Computed values

[BEEF-vdW on rescaled rev-vdW-DF2 geometries] subsurface interstitial C under the stepped Ru(10-15) surface, 1.0 C atoms/nm², most stable site up to 2.15 Å deep (remark: the same calculation in rev-vdW-DF2 missed its lab check on pure metals): absorption energy (C referenced to gas-phase CH4 − 2 H2, negative = exothermic) = 1.91 eV, E_rel with respect to C_ads = 0.72 eV
[HSE06 + transition-state theory with a kT/h prefactor] regular Hf–O bond, near-interface, HfO2 on InP(001) with In termination, 3.0 Å into the amorphous HfO2 from interface 1, the upper cation-terminated (001) face of InP against HfO2, total charge 0, reaction: Hf-O + H2 → Hf-H + H-O (remark: one path at one site in one model; the bonds that change differ from those named; may include a change elsewhere in the stack; not checked against measurements): log10 of the ZPE-corrected forward rate constant in s⁻¹ at 125 °C = 6.6, log10 of the ZPE-corrected forward rate constant in s⁻¹ at 400 °C = 9.4, common logarithm of the zero-point-corrected back-reaction rate in s⁻¹ at 125 °C = 6.2, common logarithm of the zero-point-corrected back-reaction rate in s⁻¹ at 400 °C = 9.2
[r2SCAN+rVV10] V_O + 2F defect close to the a-Al2O3/1L-MoS2 interface, depth in a-Al2O3 = 1.5 Å, relative to interface 1 (remark: one site in one model; includes a wider rearrangement of the stack; a lower structure may be missing; not checked against measurements): binding energy (positive if bound) relative to 2 separate atoms of interstitial F 5.2 Å into the amorphous Al2O3 (Fermi level at the VBM of monolayer MoS2) = 0.73 eV, binding energy (positive if bound) relative to 2 separate atoms of interstitial F 5.2 Å into the amorphous Al2O3 (Fermi level at mid-gap of monolayer MoS2) = 0.73 eV, binding energy (positive if bound) relative to 2 separate atoms of interstitial F 5.2 Å into the amorphous Al2O3 (Fermi level at the CBM of monolayer MoS2) = 0.73 eV
[PBE0-D3(BJ)//ωB97X-D3(BJ)] the gas-phase ligand exchange BBr3 + SiH2Cl2 → BHBr2 + SiHBrCl2 (remark: not checked against measurements): enthalpy barrier at 298 K with respect to the free reactants on the singlet potential energy surface = 63.5 kJ/mol
[rev-vdW-DF2] elementary step HCOOH* → HCOO* + H* on Cl-covered Mo(321) with 7.2 preadsorbed Cl atoms per nm², cell cross-section 1.11 nm^2 (remark: this method missed its lab check on clean surfaces' barriers; any barrier to entering the layer is left out): apparent activation barrier, referenced to the gas-phase reactant = -0.69 eV
[r2SCAN+rVV10] 3-atom Co cluster on the bare AlN(10-10) surface, most stable structure that is 3D or stands on the surface: smallest Co-Co separation within the cluster = 2.22 Å, shortest distance to a surface N atom = 1.98 Å, sum of the Bader charges of the cluster atoms = -0.12 e, total Hirshfeld spin moment of the cluster = 5.1 μB, adhesion energy relative to the free cluster frozen in its supported geometry (positive = bound) = 4.56 eV
[RPBE//rev-vdW-DF2] the reaction CH3CH2OH* → CH3CH2O* + H* on Ir(111) precovered with 2.5 Me-amd per nm², 1.61 nm² cell, Me-amd: N,N'-dimethylacetamidinate (remark: not checked against measurements): reaction energy at infinite separation of the adsorbed species = 0.51 eV
[r2SCAN molecular dynamics] bare buckled-dimer Si(100)-p(2×2) + Cl (10.2 nm⁻²), recoil ejection of Cl from the surface, Cl knocked outward at 0° to the surface normal, no atom higher, 1 Cl-Si bond to the substrate, 1.18 nm² supercell at 0 K (remark: this method missed its lab check on differences between elements' cohesive energies; may be off, as the trajectory didn't conserve energy well): threshold recoil energy for ejection of Cl as Cl3Si = 3.67 eV
[LDA] AP-stacked MgCl2-on-SnS2 bilayer in the AbC CbA registry, stacking written from the bottom layer up, anion sites capitalized, lattice mismatch fully accommodated by strain (remark: not checked against measurements): energy measured from that of the AbC AcB stacking sequence = 44.03 meV per unit cell, interlayer gap Δz between the interfacial atomic planes = 3.611 Å, potential step (top vacuum minus bottom vacuum) = 47.4 mV
[PBEsol on HSE06 geometries] tetragonal rutile SnO2, Ir incorporated on the Sn sublattice (Ir_Sn), charge +1, spin 1, about D2h symmetry, nucleus: Sn with 6 O at 2.05 to 2.15 Å, 3.73 Å from the atom with the most spin, mean of 4 alike (remark: the isotropic part lacks core polarization): isotropic component of the tin-119 hyperfine tensor = -13.1 MHz, anisotropic part (A∥ − a)/2 of the ¹¹⁹Sn hyperfine interaction = -1.99 MHz
[r2SCAN with semicore states] amorphous In-Ga oxide (In:Ga = 1:1), O atom (bonded to 4 In at 2.12 to 2.26 Å), defect-free, quenched sample 5 (remark: such values missed their lab check; a learned potential made the glass; the sign means little, as η is near 1): ¹⁷O NMR quadrupolar coupling parameter C_Q = 2.66 MHz
[r2SCAN] amorphous Ga-Zn-O with Ga:Zn = 1:2, O atom (bonded to 1 Ga and 3 Zn; to 1 Ga and 2 Zn without the defect; 2.42 Å from the defect) at an O vacancy (charge +2; the missing O was bonded to 2 Ga and 2 Zn; nearest metals Zn at 2.1 Å, Ga at 2.2 Å, Ga at 2.5 Å, Zn at 2.6 Å and Zn at 3.1 Å) (remark: such values missed their lab check; a learned potential made the glass; includes a lasting rearrangement of the glass): ¹⁷O NMR quadrupolar coupling parameter C_Q = -2.63 MHz, quadrupole asymmetry parameter η = 0.76
[binary-encounter-Bethe (BEB) theory on G0W0 levels//ωB97X-D3(BJ)] gaseous BMe3(SMe2), name: (dimethyl sulfide)trimethylboron (remark: not checked against measurements): energy of the electron-impact ionisation cross-section maximum = 68 eV
[r2SCAN on PBEsol geometries] amorphous-phase Ti36W24N40, rapidly cooled from the liquid state (remark: its elements have begun to separate, so it may depend on the cell's size; a learned potential made the glass): approximate Ti contribution to the projected density of states at the Fermi level = 54 %, approximate W contribution to the projected density of states at the Fermi level = 39 %, approximate N contribution to the projected density of states at the Fermi level = 7 %
[r2SCAN] amorphous In-Ga-O with In:Ga = 1:5, Ga atom (with a share of the trapped electrons; neighbours O at 1.93, 1.94 and 2.00 Å; nearest metal Ga at 2.41 Å; 2.58 Å from the defect) at interstitial H (charge -1; as a hydroxyl; nearest metals Ga at 2.3 Å, Ga at 2.5 Å, Ga at 2.6 Å, Ga at 2.7 Å and Ga at 2.9 Å) (remark: such values missed their lab check; a learned potential made the glass; metals trap two of the electrons, and in HSE06 such forms are almost never as stable as charge +1; includes a lasting rearrangement of the glass): ⁷¹Ga quadrupole coupling constant (C_Q) = -27.5 MHz, quadrupole asymmetry parameter η = 0.28
[ωB97M-V/SMD//B3LYP-D4] reaction of aqueous HF2⁻ with SiH2(NH2)-H (H-rich nitride or polysilazane cluster) that breaks the Si-H bond, 3 extra explicit H2O, [etchant] = 1 M, associative pathway (remark: this method missed its lab check): electronic energy of the third intermediate, bond-cleaved species carrying a new group on the central atom, measured from the separated reactants = -32.1 kJ/mol, TS4 electronic energy for the H-transfer step referenced to the reactants at infinite separation = -22.7 kJ/mol, electronic energy of the post-reaction complex with respect to the separated reactants = -127.0 kJ/mol
[optB88-vdW//rev-vdW-DF2] the reaction Rh(CH2CHCHCH2)(Cp)* → Rh(CH2CHCCH2)(Cp)* + H* on Rh(111) precovered with 5.7 NH per nm², 1.57 nm² cell (remark: the same calculation in rev-vdW-DF2 missed its lab check on clean surfaces' barriers; an adsorbate's ring lies on the surface, and has nearly left its metal; an adsorbed state may be short-lived): activation energy (Ea) relative to the adsorbed reactant state = 1.38 eV
[harmonic transition-state theory on rev-vdW-DF2] the reaction SiH3Cl* → SiH3* + Cl* on Co/Si-terminated CoSi(100) precovered with 1.9 (EtCp) per nm², 1.56 nm² cell (remark: this method missed its lab check on clean surfaces' barriers): log10 of the reverse rate constant in s⁻¹ at 300 °C, per site at unit coverages = 7.5, log10 γ (reaction probability per gas-phase collision with the surface, no blocking by the layer, 300 °C) = 0.0
[PBEsol on rescaled r2SCAN geometries] RuAl (Pm-3m), Cu-O pair (Cu on Ru's site and interstitial O), CsCl type structure, 108-site supercell (remark: not checked against measurements; the interaction reaches far, so further shells and periodic images may matter; only an order of magnitude, with no vibrational entropy): log10 of the equilibrium association constant K = [XY]/([X][Y]) in dilute solution at 100 °C (pair and free-solute concentrations per host atom) = 1.9, log10 of the equilibrium association constant K = [XY]/([X][Y]) in dilute solution at 400 °C (pair and free-solute concentrations per host atom) = 1.5
[B3LYP-D4/C-PCM] TS of H3O⁺-assisted aqueous acid hydrolysis of the Hf–O bond in the Hf(OH)F2–OHf(OH)3 cluster model of HfO2, 3 further explicit waters, etchant at 1 mol/L, hydrolysis; at this point: Hf-O breaks: length of the Hf–O bond to the leaving group = 3.283 Å, magnitude of the imaginary vibrational frequency = 84 1/cm
[r2SCAN] amorphous Ga-Zn-O with Ga:Zn = 1:5, Zn atom (neighbours O at 1.94, 1.95 and 2.01 Å; H at 1.61 Å; nearest metal Zn at 2.93 Å; 1.61 Å from the defect) at interstitial H (charge -1; as H on metal; nearest metals Zn at 1.6 Å, Ga at 1.7 Å, Ga at 3.1 Å, Zn at 3.2 Å and Zn at 3.4 Å) (remark: not checked against measurements; a learned potential made the glass; usually not the lowest form at this charge; without the cell's charged background, about 0.2 eV higher per unit of positive charge; with the core hole its sign may differ): initial-state Zn 1s binding energy relative to the average for zinc in the defect-free film = 0.31 eV, initial-state ΔBE(Zn 1s) vs. the same atom without the defect = -0.05 eV
[HISS] defect complex of C_O and H near the interface of amorphous SiO2 on amorphous InGaZnO4, depth in a-InGaZnO4 = 2.5 Å, relative to interface 2 (remark: one site in one model; includes a wider rearrangement of the stack; an unsure charge correction; not checked against measurements): E_bind of H (isolated-atom reference, positive = stable against loss of the atom), same charge +4 with and without the atom = 1.56 eV, E_bind of H (isolated-atom reference, positive = stable against loss of the atom), same charge +2 with and without the atom = 2.68 eV
[harmonic transition-state theory on optB88-vdW//rev-vdW-DF2] dissociation of SiHCl3* into SiCl3* and H* on the Si-terminated (112) surface of tetragonal WSi2 precovered with 14.5 Si/nm², cell cross-section 1.24 nm^2 (remark: the same calculation in rev-vdW-DF2 missed its lab check on clean surfaces' barriers; an adsorbed state may be short-lived; the search may have missed a lower arrangement of the layer): log10 of the forward rate constant in s⁻¹ at 200 °C = 7.6, log10 of the forward rate constant in s⁻¹ at 300 °C = 8.4, log10 of the forward rate constant in s⁻¹ at 400 °C = 9.0
[HSE06 on r2SCAN+rVV10 geometries] Ga-doped monoclinic Hf0.5Zr0.5O2 (P21/c) with Ga on 12.5% of cation sites and charge-compensating vacancies on 3.12% of O sites, in-plane lattice fixed to the polar phase's (001) plane at +2% biaxial strain, most stable orientation of this phase, one Hf14Zr14Ga4O62 special quasirandom structure (remark: not checked against measurements; the polar phase is strongly distorted): HOMO energy relative to the polar Pca2_1 film, anion-aligned = 0.03 eV, ΔE_CBM vs polar Pca21 film (anion alignment) = -0.03 eV
[RPBE//r2SCAN+rVV10] amorphous Si2N2O with 1.7 NH2, 3.4 OH and 3.4 NH per nm², etch step (*N)(*O)2Si(NH2) + HF(g) + NH3(g) → (*N)(*O)SiF(NH2) + *OH + NH3(g) (HF breaking the Si-O back bond, with NH3 as the proton's relay), at the Si that starts bonded to O at 1.63, O at 1.64, N at 1.71 and N at 1.72 Å, whose 1.63 Å bond breaks, 1.18 nm² cell (remark: r2SCAN+rVV10 missed its lab check on barriers; a higher saddle may lie on the way; its edge-sharing tetrahedra may be unusually reactive; one patch of a glass that a learned potential made; one site of one small amorphous model; the saddle covers only a later part of the step; the surface is metastable, as it has a lower form): saddle-point energy relative to the separated-reactant asymptote = 0.52 eV
[r2SCAN] MgAl2O4 spinel (Fd-3m), Sr on Al's site: unpaired electron count at charge 0 = 1, unpaired electron count at charge -1 = 0.0
[PBEsol on r2SCAN geometries] Ni1 Si2 (Fm-3m), W incorporated on the Ni sublattice (W_Ni), rich limits from the elemental reference phases or the onset of spontaneous vacancy formation, neglecting secondary compound phases (remark: not checked against measurements): defect formation energy of dissolved W, Ni-rich chemical potentials, bulk W reference = 2.20 eV, defect formation energy of dissolved W, Si-rich chemical potentials, bulk W reference = 0.84 eV
[RPBE on r2SCAN geometries] initially bare W(110), after adding 14.2 F per nm², one impact of a neutral 25 eV Ar atom, incident along the normal, aimed at a point 0.1 Å from the highest atom, which is F, on a line that passes 0.08 Å from F 1.6 Å above the top and 1.37 Å from W at the top, slab at 0 K, at the moment of the greatest force on the projectile (remark: not checked against measurements; one trajectory, not a mean): potential energy relative to the slab at rest and the projectile at infinity = 11.33 eV
[rev-vdW-DF2] transition state for inward diffusion of O at NiAl(110) with mixed Al/Ni termination, 5.7 O/nm² (4/cell), weakest-bound adatom, surface ↔ subsurface (≤ 2.15 Å deep), most stable site of each, rest on the surface (remark: the saddle leads to a state with another adatom moved): maximum host displacement Δr_max due to all O atoms in the cell = 0.63 Å, lattice distortion energy of the host per cell, induced by all O atoms together = 1.82 eV
[r2SCAN] Nb1 Si2 (P6222), Sn_i diffusion: q_Bader(Sn) at the transition state = -0.27 e, m_Sn at the TS = 0 μB, relaxation volume at the saddle point = 29.5 Å3, d_min(Sn-Si) at the TS = 2.45 Å, d_min(Sn-Nb) at the TS = 2.62 Å
[HSE06] 4H-SiC, Hg incorporated on the Si sublattice (Hg_Si), 4H polytype, charge 0, spin 1, on the hexagonal site of Si, about Cs symmetry, nucleus: Si with 4 C at 1.84 to 1.88 Å, 1.84 Å from the atom with the most spin (remark: the isotropic part lacks core polarization): ²⁹Si HFC Axx (principal value of smallest magnitude) = 11.3 MHz, median-magnitude eigenvalue of A(²⁹Si) = 11.5 MHz, ²⁹Si A-tensor eigenvalue of greatest magnitude = 11.9 MHz
[HSE06] alpha-Ge, Li-Ga pair (Li_i–Ga_Ge), at the measured lattice, charge 0, C3v symmetry, local vibrational mode: the highest of 2, mainly a stretch of Ga-Li: harmonic wavenumber for a supercell of 64 lattice sites with single-k-point sampling = 388 1/cm